DFT results

1. trigonal MgY2Rh3 intermetallic in No. 164, Ir_Rh center (next to 4 Mg and 4 Y), 1 in 18: hybrid DFT (HSE06) density of states within about 0.4 eV of the Fermi level 0.262 states/eV per atom
2. IrPt4Pd3 in I4/mmm, (100) surface, 5.8 Å film: DFT-PBEsol surface energy 2.29 J/m²
3. orthorhombic barium palladium germanide BaPd3Ge in No. 74, Ga_Ge center, 1 in 6: r2SCAN+rVV10 density of states within about 0.4 eV of the Fermi level 0.370 states/eV per atom
4. tetragonal SrMgHfPt2 intermetallic in No. 119: HISS+SOC calculated band gap 0.00 eV
5. tetragonal rubidium zirconium bromide Rb2ZrBr6 in No. 87, Va_Br^{0} center (5-fold site), 36-atom cell: HISS calculated widest gap near the Fermi level 3.021 eV, net spin moment of the cell 1 μB, largest spin moment on one atom 0.625 μB
6. (100) monoclinic gallium iodide Ga2I3 surface in No. 14, 12.8 Å film: DFT-PBEsol mean distance to the nearest neighbour 2.672 Å, distance between the film's outermost nuclei 11.58 Å, shortest distance between two atoms 2.387 Å
7. (100) tetragonal calcium cobalt arsenide CaCo2As2 surface in No. 129, 6.1 Å film: DFT-PBEsol magnetic moment 0.00 μB per atom
8. monoclinic lanthanum palladium silicide La3Pd5Si in No. 12, Cu_Pd center (12-fold site), 1 in 20: DFT (r2SCAN) lattice constant a 10.66 Å, lattice constant b 13.23 Å, lattice constant c 7.497 Å, mean distance from the doped site to its 2 nearest neighbours 2.383 Å, change in volume per atom -0.214 %